First-principles data

| compound | symmetry | system | functional | remark | result | expt. |
|---|---|---|---|---|---|---|
| γ-InSe | R3m | - | PBE+D3(BJ) | - | a-axis lattice constant 4.038 Å; c-axis lattice parameter 24.92 Å; mass density 5.488 g/cm3; mean nearest-neighbor separation 2.662 Å; average interlayer spacing 8.305 Å | a = 4 Å (rhombohedral, X-ray diffraction), density 5.53 g/cm³ (rhombohedral) |
| A15 AlNb3 | - | Mo substituting for Nb, 1 in 24 | PET-OMat-S (machine-learned potential) | - | energy of substitution -0.1 eV | - |
| orthorhombic tridymite (SiO2) | C2221 | (110) surface, 13.2 Å film | DFT (PBE) | - | mean nearest-neighbor separation 1.603 Å; geometric slab thickness excluding atomic radii 12.00 Å; minimum nearest-neighbour distance 1.545 Å | - |
| chalcopyrite AlCuTe2 (110) | - | 8.5 Å film | PBE+D3(BJ) | - | calculated energy gap 0.8 eV | bulk AlCuTe2 (chalcopyrite, I-42d): band gap 2.06 eV (300 K) |
| ordered NiGe0.25Si0.75 | Pm | - | DFT (PBEsol) | - | N(E) within ~0.4 eV of EF 0.305 states/eV per atom | - |
| In2Si2O7 | C2/m | neutral Si-on-In antisite defect, 33-atom cell, from the pure elements | SCAN | doubtful: it includes the strain energy of another functional's geometry | E_f 0.8 eV | - |
| rocksalt InP (110) | Fm-3m | 7.7 Å film | rSCAN | doubtful: it includes the strain energy of another functional's geometry | E_surf 0.6 J/m^2 | InP (F-43m): surface energy 0.86 J/m² (single crystal, (110) face, indentation bend fracture) |
| AgReO4 | I41/a | (001) surface, 8.5 Å film | DFT (PBEsol) | - | electron affinity 5.4 eV | - |
| ordered Hf0.2Zr0.8N (001) | I4/m | 6.8 Å film | DFT (PBEsol) | - | mean nearest-neighbor separation 2.200 Å; geometric slab thickness excluding atomic radii 4.713 Å; minimum nearest-neighbour distance 2.128 Å | - |
| WSSe | - | neutral W vacancy in a sheet, 36-atom cell | DFT (PBE) | doubtful | E_vac − E_VBM 4.9 eV | - |
| InNi4Sb (11-20) | P-6m2 | 4.3 Å film | DFT (PBE) | - | calculated energy gap 0.0 eV | - |
| SnSi5 (010) | Imm2 | 11.9 Å film, hydrogen-capped | DFT (LDA) | - | calculated Eg (direct) 0.554 eV | - |
| Pd3Pt2 (010) | Immm | 7.9 Å film | DFT (PBEsol) | - | calculated energy gap 0.0 eV | - |
| WHfN2 | P-6m2 | - | PET-OMAD-S (machine-learned potential) | - | bulk modulus B0 292 GPa | - |
| L10 PdAg | P4/mmm | - | MACE-MPA-0 (machine-learned potential) | - | G_Hill 36.99 GPa; Young's modulus (Voigt–Reuss–Hill average) 99.38 GPa; highest Gamma-point phonon wavenumber of the calculated cell 170.7 cm^-1; mixing enthalpy (reference states: Ag and Pd, both in space group Fm-3m) -33.86 meV/atom; Poisson's ratio νH in the Hill approximation 0.344; polycrystalline longitudinal elastic wave velocity vl 3.815 km/s | - |
| MoTiN (110) | I41md | 7.4 Å film | DFT (PBE) | doubtful: it includes the strain energy of another functional's geometry | E_surf 2.8 J/m^2 | - |